Computed values

SnHf2S5Se, neutral Hf vacancy (V_Hf) (next to 6 S) in a sheet, 27-site supercell, all Δμ = 0 relative to the elemental phases
functional: hybrid DFT (HSE06)
defect formation energy: 7.44 eV

HgCd3SeTe3 (Cm, no. 8)
functional: PET-OMAD-S (machine-learned potential)
remark: without LO-TO splitting
highest optical phonon frequency at Γ: 178 1/cm

AlCo3Sc2 (R-3m, no. 166), neutral B interstitial (B_i), calculated in a cell of 24 atoms
functional: DFT-LDA
average DOS within approximately ±0.4 eV of the Fermi level: 0.946 states/eV per atom

Al2InBAs4 (R3m, no. 160)
functional: PET-OMAD-S (machine-learned potential)
C44: 30.19 GPa
VRH Poisson's ratio: 0.291
empirical-model Hv: 5.123 GPa
longitudinal wave velocity of the polycrystalline aggregate: 5.025 km/s
isotropic aggregate V_S: 2.728 km/s
θ_D from elastic constants: 324.3 K